Simulation summary

| Compound | Symmetry | System | Functional | Remark | Result | measured |
|---|---|---|---|---|---|---|
| triclinic Pb3Sn5O12 | P1, #1 | - | PBEsol | - | effective mass of electrons 1.15 m0 | - |
| tetragonal TiSrO3 | I4/mcm, #140 | strained +3.6% in shear between [110] and [001] | HSE06 | doubtful: two programs disagree under PBEsol | lowest zone-centre optic mode frequency (negative when imaginary) -129.3 cm⁻¹ | - |
| trigonal Al3GaN2P2 | P3m1, #156 | biaxially strained by +3% in the (0001) plane | r2SCAN | - | ΔE vs. the undeformed cell 18.10 meV atom⁻¹; ⟨σ∥⟩ (tension positive) 5.961 GPa | - |
| AgCd2GaTe4 | I-42m | +1% biaxial strain in the (001) plane | PBEsol | - | volume 32 Å3/atom | - |
| rhombohedral MgGaIrCa | R3m, #160 | - | PBEsol | - | density of states within about 0.2 eV of the Fermi energy 0.634 states/eV per atom; mean Fermi velocity ⟨vF⟩ 4.214 10⁵ m/s; G_VRH 20.16 GPa; Hill-averaged Young's modulus 53.95 GPa; single-crystal elastic constant C11 112.6 GPa; single-crystal elastic constant C12 69.77 GPa | - |
| LaInSc2Te2 | P4mm | - | PET-OMAD-S (machine-learned potential) | - | volume 27 Å3/atom | - |
| Be3MgS2Se2 | R3m | - | PBEsol | - | lowest zone-centre optic mode frequency (negative when imaginary) 46.67 cm⁻¹; one-third of the trace of the high-frequency dielectric tensor 5.566; n∞ (orientational average) 2.359; extraordinary minus ordinary refractive index 0.018 | - |
| rhombohedral TlCaSCl | R3m, #160 | - | rVV10 | - | single-crystal elastic constant C13 18.39 GPa; single-crystal elastic constant C33 41.19 GPa; single-crystal elastic constant C44 11.15 GPa; isotropic Poisson ratio (VRH) 0.297 | - |
| tetragonal KRbPo | I-4m2, #119 | - | PBEsol+SOC | doubtful: it includes the strain energy of another functional's geometry | E_mix (ref. K2Po and Rb2Po, both Fm-3m) 5.261 meV atom⁻¹ | - |
| rhombohedral GaScO3 | R32, #155 | - | PBEsol | without LO-TO splitting | highest-frequency Γ mode without LO–TO splitting 646 cm⁻¹ | - |
| orthorhombic ScCa2C3 | Immm, #71 | - | MACE-MPA-0 (machine-learned potential) | - | enthalpy of formation 0.2 eV per atom | - |
| triclinic MoN2F4 | P-1, #2 | - | PBEsol+SOC | - | calculated energy gap 0.0 eV | - |
| rhombohedral In5As2Sb3 | R3m, #160 | biaxially strained by +1.5% in the (11-20) plane | r²SCAN0 | - | calculated energy gap 0.4 eV | unstrained InAs0.4Sb0.6 (alloy, F-43m): optical gap = 0.1 eV (298 K, approximate composition of gap minimum; may be raised by Moss-Burstein shift, optical absorption) |
| trigonal RuPbTeO6 | P312, #149 | under 2.5 GPa pressure | HSE06 | - | magnetic moment 0.2 μ_B/atom | - |
| monoclinic Ga2Cu2Se3S | C2, #5 | under 4 GPa pressure | r²SCAN+rVV10 | - | volume 20 Å3/atom | - |
| orthorhombic IrY2Si | Amm2, #38 | uniaxial strain ε = +1% along [001] | HSE06 | - | calculated energy gap 0.0 eV | - |